Calculated properties

[DFT (r2SCAN)] Ba2Au4In2Al (space group I4/mmm): volume = 26.0 Å³/atom
[r2SCAN+rVV10] NiH4I2O10·6H2O (space group #14): nearest neighbours (H–O) = 0.97 Å, nearest neighbours (I–O) = 1.79 Å, nearest neighbours (Ni–O) = 2.04 Å
[DFT (r2SCAN)] BiO6PtSr (space group #149): site moments (Pt) = 0.30 μB, site moments (O) = 0.09 μB
[r2SCAN+rVV10] BiPu3Se8Tl3 (space group #166): mean Bader basin volume (Tl) = 31.8 Å³, mean Bader basin volume (Bi) = 24.1 Å³, mean Bader basin volume (Pu) = 21.0 Å³, mean Bader basin volume (Se) = 34.6 Å³
[DFT (r2SCAN)] MgRh2Y (space group #123): interband ε2 (0.5 eV) = 32, interband ε2 (0.75 eV) = 26, interband ε2 (1 eV) = 21, interband ε2 (1.25 eV) = 24, interband ε2 (1.5 eV) = 27, interband ε2 (2 eV) = 18
[DFT (r2SCAN)] CdNp4O12 (space group #2): net magnetic moment = 0.24 μB/atom
[DFT (r2SCAN)] AgAl4Mg (space group #12): plasma frequency = 8.58 eV, rms Fermi velocity = 12.2 ×10⁵ m/s, resistivity times mean free path = 8.50 ×10⁻¹⁶ Ω m², lowest plasma frequency = 7.93 eV, highest plasma frequency = 9.21 eV, resistivity times mean free path along best axis = 7.45 ×10⁻¹⁶ Ω m²
[DFT (r2SCAN)] IrMg6PtSr2 (space group #225): calculated band gap = 0.00 eV